InGaAl8N10 (P4/m)
functional: HSE
mixing energy relative to GaAl₄N₅ and InAl₄N₅ in the I4/m structure: 11.14 meV per atom